Calculated properties

Ca4Al4P4CN3 (I4mm), using the Ca4Fe4P4CN3 cell parameters by DFT (LDA) → density of states within about 0.4 eV of the Fermi energy 0.300 states/eV per atom
Mg2LuSbO6 (R3) by SevenNet-0 (machine-learned potential) → formation energy per atom -2.58 eV atom⁻¹
MnCr4Ir4 (Imm2) by DFT (r2SCAN) (remark: not the ground state; doubtful) → mass per unit volume 13.87 g cm⁻³, mean nearest-neighbour distance 2.614 angstrom, cell parameter a 3.714 angstrom, lattice constant b 8.179 angstrom, cell parameter along the c axis 8.134 angstrom, average nearest-neighbor distance at the 12-coordinate Mn site 2.719 angstrom
CO2 (P42/mnm), initial structure: P41212 by MACE-MPA-0+D3(BJ) (machine-learned potential) → energy relative to the P42/mnm phase 0.00 meV per atom
Np2Rh2Zn (P4/mbm) by DFT (r2SCAN) → density of states within about 0.2 eV of the Fermi energy 1.383 states/eV per atom, spin polarization near the Fermi level 54.11 %, largest atomic spin magnetic moment 3.530 Bohr magnetons
Sc2TeSe (Cm) by SevenNet-l3i5 (machine-learned potential) → bulk elastic modulus 73 GPa
CoPtPd2Si5 (P3m1), -1.5% strain applied along the [0001] axis by DFT (r2SCAN) → density of states within about 0.2 eV of the Fermi energy 0.365 states/eV per atom, ΔE vs. the undeformed cell 1.301 meV per atom, stress along the uniaxial loading direction (positive for tension) -1.797 GPa
CuLi2IrH6 (P-3m1) by DFT (r2SCAN) → formation energy per atom -0.33 eV atom⁻¹